* F-43m InAs(100) on I-42d ZnSnAs2(100), fit 3: HSE (remark: not checked against measurements) Ev(InAs) - Ev(ZnSnAs₂) -0.16 eV, Ec(InAs) - Ec(ZnSnAs₂) -0.54 eV
* P31c Si3N4(10-10) on Pnma YFeO3(001): r2SCAN+rVV10 with HSE06 band edges Ev(Si₃N₄) - Ev(YFeO₃) 1.26 eV, Ec(Si₃N₄) - Ec(YFeO₃) 3.78 eV
* Fdd2 TiP2S6(100) on Fd-3m Si(100): r2SCAN+rVV10 with HSE06 band edges Ev(TiP₂S₆) - Ev(Si) -1.39 eV, Ec(TiP₂S₆) - Ec(Si) -0.18 eV
* R-3c LaAlO3(11-20) on F-43m AlSb(110): r2SCAN+rVV10 with HSE06 band edges Ev(LaAlO₃) - Ev(AlSb) -3.73 eV, Ec(LaAlO₃) - Ec(AlSb) -0.04 eV
* CdSiAs₂ (101) [I4̄2d] grown on MgSiAs₂ (101) [I4̄2d], lattice match 2: HSE (remark: not checked against measurements) Ev(CdSiAs₂) - Ev(MgSiAs₂) 0.38 eV, Ec(CdSiAs₂) - Ec(MgSiAs₂) 0.09 eV
* CdZnTe₂ (100) [P4̄m2] [zincblende (110)] grown on Si (110) [Fd3̄m]: r2SCAN+rVV10 with HSE06 band edges Ev(CdZnTe₂) - Ev(Si) -0.51 eV, Ec(CdZnTe₂) - Ec(Si) -0.10 eV
* Nb₂O₅ (100) [C2/c] grown on Sr₂Sn (100) [Pnma]: r2SCAN+rVV10 with HSE06 band edges Ev(Nb₂O₅) - Ev(Sr₂Sn) -4.01 eV, Ec(Nb₂O₅) - Ec(Sr₂Sn) -0.43 eV
* GdTaO₄ (010) [P2/c] grown on MgAl₂Se₄ (0001) [R3̄m]: r2SCAN+rVV10 with HSE06 band edges (remark: 4f levels left out) Ev(GdTaO₄) - Ev(MgAl₂Se₄) -3.06 eV, Ec(GdTaO₄) - Ec(MgAl₂Se₄) 0.58 eV
* AgInS₂ (110) [I4̄2d] grown on AgGaSe₂ (110) [I4̄2d], lattice match 2: r2SCAN+rVV10 with dielectric-dependent hybrid r2SCAN band edges (remark: not checked against measurements) Ev(AgInS₂) - Ev(AgGaSe₂) -0.37 eV, Ec(AgInS₂) - Ec(AgGaSe₂) -0.22 eV
* ZnTe (110) [F4̄3m] grown on CdZnTe₂ (112) [P4̄m2] [zincblende (110)]: r2SCAN+rVV10 with HSE06 band edges (remark: not checked against measurements) Ev(ZnTe) - Ev(CdZnTe₂) 0.00 eV, Ec(ZnTe) - Ec(CdZnTe₂) 0.51 eV
* P63mc BeO(11-20) on F-43m InSb(110): r2SCAN+rVV10 with HSE06 band edges Ev(BeO) - Ev(InSb) -4.01 eV, Ec(BeO) - Ec(InSb) 5.49 eV
* P21/c La2Si2O7(011) on R-3c LaAlO3(10-14): r2SCAN+rVV10 with HSE06 band edges Ev(La₂Si₂O₇) - Ev(LaAlO₃) 0.50 eV, Ec(La₂Si₂O₇) - Ec(LaAlO₃) 2.20 eV